First-principles data

With DFT (r2SCAN), we obtain for orthorhombic perovskite barium titanate a longest Ba–X distance (X = first-shell neighbor) of 2.977 angstrom.
With DFT (r2SCAN), we obtain for As₂Ba₃N₈O₆P₄ (P1̄) (-1.2% uniaxial strain along [001]) a longest Ba–X distance (X = first-shell neighbor) of 3.120 angstrom and an average transverse strain of 0.310 %.
With DFT (r2SCAN), we obtain for barium zincate (Cmcm) (at 10 GPa) (remark: doubtful: two programs disagree under PBEsol) a longest Ba–X distance (X = first-shell neighbor) of 2.693 angstrom.
With hybrid DFT (HSE06), we obtain for BaAl2SiSe6 (P1) (+1.2% biaxial strain in the (010) plane) a longest Ba–X distance (X = first-shell neighbor) of 3.997 angstrom and a lattice strain perpendicular to the (010) planes of -0.648 %.
With DFT (r2SCAN), we obtain for Ba3Ti2O7 (Fmm2) a longest Ba–X distance (X = first-shell neighbor) of 2.939 angstrom.
Calculations on BaN₈OSi₆ (Imm2) (-3.6% biaxial strain in the (001) plane) with DFT (r2SCAN) yield a longest Ba–X distance (X = first-shell neighbor) of 2.798 angstrom and a lattice strain perpendicular to the (001) planes of 1.571 %.
With DFT (r2SCAN), we obtain for Ba₂Bi₃ (Immm) (+1% biaxial strain in the (001) plane) a longest Ba–X distance (X = first-shell neighbor) of 3.720 angstrom and a lattice strain perpendicular to the (001) planes of -0.454 %.
With DFT (r2SCAN), we obtain for Ba4SSe3 (Cmmm) (-1.2% biaxial strain in the (100) plane) a longest Ba–X distance (X = first-shell neighbor) of 3.327 angstrom and a lattice strain perpendicular to the (100) planes of 0.887 %.
With hybrid DFT (HSE06), we obtain for Ba₂LaO₆Ru (P1̄) (remark: not the ground state) a longest Ba–X distance (X = first-shell neighbor) of 3.341 angstrom.
With hybrid DFT (HSE06), we obtain for BaO₇Te₂Zn (Ama2) (-2% biaxial strain in the (001) plane) a longest Ba–X distance (X = first-shell neighbor) of 2.964 angstrom and a lattice strain perpendicular to the (001) planes of 0.780 %.
With DFT (r2SCAN), we obtain for Ba₂PdSr₃ (Immm) (-0.8% biaxial strain in the (001) plane) a longest Ba–X distance (X = first-shell neighbor) of 4.834 angstrom and a lattice strain perpendicular to the (001) planes of 0.550 %.
With hybrid DFT (HSE06), we obtain for BaSSe₃Sr₅Te₂ (Cm) (-1.6% uniaxial strain along [100]) a longest Ba–X distance (X = first-shell neighbor) of 3.339 angstrom and an average transverse strain of 0.288 %.